| compound | space group | system | theory | remark | result |
|---|---|---|---|---|---|
| Co7 Fe1 Ni2 | P3m1 | - | HSE06 hybrid DFT | doubtful: the run may have ended in a false, metastable or unconverged electronic or spin state | density of states within about 0.4 eV of the Fermi level 0.360 states/eV per atom; spin polarisation near the Fermi level -45.59 %; largest spin moment on one atom 3.007 μB |
| Ir1 Nb1 | P4/mmm | Nb-site Ag, 1 in 16 | HSE06 hybrid DFT | - | density of states within about 0.4 eV of the Fermi level 0.623 states/eV per atom |